Simulation summary

compound, space group, functional, remark, result
Ni₄V₂Ge₅, "Ibam, No. 72", PET-OMat-S (machine-learned potential), without LO-TO splitting, top zone-centre optical mode 307 cm⁻¹
Ga₆NPAs₄, "Pm, No. 6", MACE-MPA-0 (machine-learned potential), -, mean atomic volume 21.0 Å3/atom